Calculated properties

r²SCAN+rVV10 predicts that a gain peak (mostly the C-O stretch of CO bonded to three Cu) in the infrared difference spectrum (after less before, reacting groups only, field normal to the surface, 20 cm-1 line width) of the step Mo(CO)6 → Mo(CO)5* + CO* on clean Cu(111) (A$_{cell}$ = 0.9 nm²) (remark: not checked against measurements; the product may have lower forms) has an increase in infrared intensity per cell (equivalent single line of the same height) of 30 km/mol.
PBE0-D3(BJ)/SMD//B3LYP-D4 gives the aqueous cleavage of the Si-O bond of Si(OH)3-OC(O)CH3 (a cluster model of deposited SiO2) by acid hydrolysis with H3O⁺ (3 added explicit waters, c(etchant) = 1 mol/L, along the associative path) (remark: this method missed its lab check; probably too high, as the hydronium must stay beside the bond) a Gibbs free energy of activation ΔG‡ at 25 °C for the greatest climb from the reactants or any previously reached minimum of 60.3 kJ mol⁻¹ and a log10 of the reaction rate per bond in 1/s from the Eyring equation at 25 °C with 1 M etchant of 2.2.
G0W0@ωB97X-D3(BJ)//ωB97X-D3(BJ) predicts that gaseous Ga(NHMe)3 (name: tris(methylamido)gallium) (remark: not checked against measurements) has an IE of occupied level 2, numbered from the top with degenerate levels merged of 9.5 eV, an IE of occupied level 3, numbered from the top with degenerate levels merged of 11.7 eV, an IE of occupied level 4, numbered from the top with degenerate levels merged of 13.3 eV, an IE of occupied level 5, numbered from the top with degenerate levels merged of 13.9 eV, an IE of occupied level 6, numbered from the top with degenerate levels merged of 14.6 eV and an IE of occupied level 7, numbered from the top with degenerate levels merged of 14.8 eV.
r²SCAN+rVV10 with HSE06 band edges + a hydrogenic model with r²SCAN's band mass gives a Ti$_\text{Bi}$ center in rhombohedral Bi$_{2}$Se$_{3}$ (at the chemical-potential limit giving the lowest formation energy, Δμ(Ti) = -2.47 eV, Δμ(Bi) = 0 eV (elemental references)) (remark: not checked against measurements) a formation energy at the VBM for charge state 0 of 0.74 eV.
hybrid DFT (HSE06) gives a nearest-neighbor Mg$_\text{C}$–Si$_\text{C}$ pair in diamond (C) (charge-state-specific ground-state geometry) a lowest principal value of the elastic dipole tensor for q = -1, E$_{F}$ = E$_{VBM}$ (positive = expansive) of 34.2 eV, an elastic dipole P$_{mid}$ (intermediate eigenvalue, positive for outward expansion of the crystal), charge -1, E$_{F}$ = VBM of 54.5 eV and a maximum eigenvalue of the elastic dipole tensor P$_{ij}$ for q = -1 and E$_{F}$ = E$_{VBM}$ (positive = expansive) of 57.1 eV.
rev-vdW-DF2//r²SCAN+rVV10 gives the reaction N-H* + TiF4 → N-TiF3* + HF (first ligand exchange) on TiN(111), with a full layer of NH in the places of the next N (lateral cell area of 0.93 nm²) (remark: r2SCAN+rVV10 missed its lab check on barriers; a higher saddle may lie on the way; the saddle covers only a later part of the step) a reaction barrier referenced to the starting point of the path of 0.60 eV, an E$_{TS}$ relative to separated reactants of -0.40 eV and an overall barrier height, largest energy difference between any state and a later, higher one, counting desorption of 0.77 eV.
BEEF-vdW + harmonic transition-state theory on rescaled rev-vdW-DF2 geometries and vibrations predicts that outward H diffusion at NiAl(100) (Al-terminated) (H overlayer of 10.6 nm⁻² (7/cell), least-bound adatom moving from its lowest-energy site at 2.15–4.3 Å depth to its lowest-energy site at ≤ 2.15 Å, the rest remaining on the surface, no tunnelling correction) (remark: not checked against measurements) has a log₁₀ rate constant (s⁻¹) at 200 °C of 7.6, a log₁₀ rate constant (s⁻¹) at 300 °C of 8.6 and a log₁₀ rate constant (s⁻¹) at 400 °C of 9.2.
hybrid DFT (HSE06) gives a Cd$_\text{Ga}$ center in CuAu-type In$_{0.5}$Ga$_{0.5}$As (ordered alloy, lowest-energy configuration for each charge state) (remark: not checked against measurements) a relaxation volume of the defect with charge -1, electron chemical potential at the VBM of 10.1 Å^3, a ΔV$_{rel}$ (q = -1, E$_{F}$ = E$_{C}$) of -6.5 Å^3, a biaxial strain coefficient of the formation energy ((001) plane, tensile strain positive) in charge state -1, Fermi energy at the valence-band maximum of -21 meV/% and a change in formation energy per unit tensile strain under uniaxial stress along [100] of the tetragonal cell, charge state -1, Fermi level at the valence band maximum of -10 meV/%.